According to MACE-MPA-0 (machine-learned potential), V3CN2 in Amm2 has a formation energy from the elements of -0.6 eV/atom.